DFT results

[optB88-vdW//r2SCAN+rVV10] bare (111) face of copper, reaction RuO4 → RuO3* + O* at a full inhibitor layer of butyl(dimethylamino)dimethylsilane (bound by SiMe2(nBu)(NMe2) → SiC8H20N* + ½ H2; 1.3 per nm²), simulation cell cross-section 1.48 nm² (remark: not checked against measurements): transition-state energy relative to the separated reactants = -2.07 eV, activation barrier from the adsorbed state = 1.12 eV, transition-state destabilization by the inhibitor (positive if raised), inhibited minus uninhibited surface at their respective best sites = -0.17 eV, reaction energy from the separated reactants to the adsorbed products = -2.08 eV